Computed values

CaMg2Br6 (C2/m) by r2SCAN+rVV10 → in-plane electron effective mass 0.43 m_0, density-of-states mass of conduction electrons 0.45 m_0, CB effective density of states at room temperature 7.7e+18 per cm³, splitting between the lowest and second-lowest conduction bands 0.31 eV, hole effective mass 1.3 m_0, hole mass mh along the layers 4.0 m_0
Cu2MnBr8 (P-1) by r2SCAN+U+rVV10 → in-plane electron effective mass 2.6 m_0, density-of-states mass of conduction electrons 3.4 m_0, CB effective density of states at room temperature 1.6e+20 per cm³, spacing of the two lowest conduction bands in the spin channel of the CBM 0.08 eV, hole effective mass 2.7 m_0, hole mass mh along the layers 2.0 m_0
CdVI4 (C2/m) by r2SCAN+U+rVV10 → in-plane electron effective mass 0.47 m_0, density-of-states mass of conduction electrons 1.2 m_0, CB effective density of states at room temperature 3.3e+19 per cm³, spacing of the two lowest conduction bands in the spin channel of the CBM 0.68 eV, hole effective mass 2.3 m_0, hole mass mh along the layers 1.7 m_0
C16H11Cl4CsO6 (P-1) by r2SCAN+rVV10 → in-plane electron effective mass 2.9 m_0, density-of-states mass of conduction electrons 4.3 m_0, CB effective density of states at room temperature 2.3e+20 per cm³, splitting between the lowest and second-lowest conduction bands 0.04 eV, hole effective mass 5.8 m_0, hole mass mh along the layers 4.0 m_0
Pd2Te3 (Cmcm) by r2SCAN+rVV10 → in-plane electron effective mass 0.59 m_0, density-of-states mass of conduction electrons 0.49 m_0, CB effective density of states at room temperature 8.5e+18 per cm³, splitting between the lowest and second-lowest conduction bands 1.18 eV, hole effective mass 0.85 m_0, hole mass mh along the layers 0.81 m_0
ordered W0.5Mo0.5S2 (Cmm2) by r2SCAN+rVV10 → in-plane electron effective mass 0.70 m_0, density-of-states mass of conduction electrons 1.3 m_0, CB effective density of states at room temperature 3.7e+19 per cm³, splitting between the lowest and second-lowest conduction bands 0.06 eV, hole effective mass 0.77 m_0, hole mass mh along the layers 0.77 m_0
Ag3I2F (Cmcm) by r2SCAN+rVV10 → in-plane electron effective mass 0.28 m_0, density-of-states mass of conduction electrons 0.33 m_0, CB effective density of states at room temperature 4.8e+18 per cm³, splitting between the lowest and second-lowest conduction bands 1.38 eV, hole effective mass 1.5 m_0, hole mass mh along the layers 2.5 m_0
Hg3MoTe2F6 (C2/m) by r2SCAN+U+rVV10 → in-plane electron effective mass 0.90 m_0, density-of-states mass of conduction electrons 1.2 m_0, CB effective density of states at room temperature 3.1e+19 per cm³, spacing of the two lowest conduction bands in the spin channel of the CBM 0.42 eV, ΔE from CBM to opposite-spin CBM 0.21 eV, hole effective mass 4.5 m_0
AuAsO4 (Cc) by r2SCAN+rVV10 → in-plane electron effective mass 1.4 m_0, density-of-states mass of conduction electrons 6.6 m_0, CB effective density of states at room temperature 4.3e+20 per cm³, splitting between the lowest and second-lowest conduction bands 0.03 eV, hole effective mass 4.1 m_0, hole mass mh along the layers 3.3 m_0
GeOSe (C2) by r2SCAN+rVV10 → in-plane electron effective mass 0.70 m_0, density-of-states mass of conduction electrons 0.96 m_0, CB effective density of states at room temperature 2.4e+19 per cm³, splitting between the lowest and second-lowest conduction bands 2.10 eV, hole effective mass 1.4 m_0, hole mass mh along the layers 1.9 m_0
CrPSe3 (P-1) by r2SCAN+rVV10 → in-plane electron effective mass 0.98 m_0, density-of-states mass of conduction electrons 1.3 m_0, CB effective density of states at room temperature 3.6e+19 per cm³, spacing of the two lowest conduction bands in the spin channel of the CBM 0.07 eV, ΔE from CBM to opposite-spin CBM 0.41 eV, hole effective mass 2.1 m_0
C6H16Ag2Cl4N2 (P21/c) by r2SCAN+rVV10 → in-plane electron effective mass 0.80 m_0, density-of-states mass of conduction electrons 0.89 m_0, CB effective density of states at room temperature 2.1e+19 per cm³, splitting between the lowest and second-lowest conduction bands 0.65 eV, hole effective mass 4.7 m_0, hole mass mh along the layers 3.2 m_0
C2H8CuMoN2O4 (P21/c) by r2SCAN+rVV10 → in-plane electron effective mass 19 m_0, density-of-states mass of conduction electrons 10 m_0, CB effective density of states at room temperature 8.2e+20 per cm³, spacing of the two lowest conduction bands in the spin channel of the CBM 0.00 eV, ΔE from CBM to opposite-spin CBM 1.51 eV, hole effective mass 38 m_0
HgTiCl3 (P-1) by r2SCAN+U+rVV10 → in-plane electron effective mass 10 m_0, density-of-states mass of conduction electrons 11 m_0, CB effective density of states at room temperature 8.9e+20 per cm³, spacing of the two lowest conduction bands in the spin channel of the CBM 0.00 eV, hole effective mass 0.60 m_0, hole mass mh along the layers 0.40 m_0
ZrS2IBr (P-1) by r2SCAN+rVV10 → in-plane electron effective mass 4.0 m_0, density-of-states mass of conduction electrons 5.2 m_0, CB effective density of states at room temperature 2.9e+20 per cm³, splitting between the lowest and second-lowest conduction bands 0.92 eV, hole effective mass 2.2 m_0, hole mass mh along the layers 2.8 m_0
CuCd2Cl6 (C2/m) by r2SCAN+rVV10 → in-plane electron effective mass 2.2 m_0, density-of-states mass of conduction electrons 1.6 m_0, CB effective density of states at room temperature 4.9e+19 per cm³, spacing of the two lowest conduction bands in the spin channel of the CBM 2.83 eV, ΔE from CBM to opposite-spin CBM 2.84 eV, hole effective mass 1.8 m_0